We ran LDA on HfZr3O8 (C2/m) (at 4 GPa) and found that its CBM effective mass is 0.72 mₑ.
We ran HSE06+D3(BJ) on Na4SeSO8 (F222) (-3.6% uniaxial strain along [100]) and found that its calculated minimum direct energy gap is 6.060 eV.